Simulation summary

[r²SCAN] AsLiSe₂ (#9): largest component of the Pockels tensor = 24.4 pm/V, largest EO figure of merit n³r = 877 pm/V, maximum electro-optic figure of merit n³r/ε (ε along the field) = 47.0 pm/V
[r2SCAN and r2SCAN+rVV10] As₂BaCaMg (#36): largest component of the Pockels tensor = 3.65 pm/V, largest EO figure of merit n³r = 82.4 pm/V, maximum electro-optic figure of merit n³r/ε (ε along the field) = 4.65 pm/V
[r²SCAN] SrGe6N8 (Imm2): largest component of the Pockels tensor = 2.49 pm/V, largest EO figure of merit n³r = 28.9 pm/V, maximum electro-optic figure of merit n³r/ε (ε along the field) = 2.08 pm/V
[r²SCAN] Ba₂MoO₅ (#107): largest component of the Pockels tensor = 2.55 pm/V, largest EO figure of merit n³r = 15.0 pm/V, maximum electro-optic figure of merit n³r/ε (ε along the field) = 1.60 pm/V